First-principles data

At the MACE-MPA-0 (machine-learned potential) level, Co₂IrPd₂Si₅ (space group #99) (remark: doubtful: it relaxed to a cell whose proportions differ from the given one's by over 8%) shows a mean atomic volume of 12.5 Å³/atom. At the HSE03 level, a sheet of ScBCO (on the lattice of InBCO) (remark: doubtful) shows an ionisation energy of 4.84 eV. According to GFN1-xTB (tight binding), Mo₂SSe₃ (space group #44) (+2% biaxial strain in (010), no Poisson relaxation) (remark: doubtful: it relaxed to a cell whose proportions differ from the given one's by over 8%) has an electron effective mass of 0.89 m_e. At the GGA-PBEsol level, GaNZn₃ (space group #221) shows a bulk modulus of 98 GPa.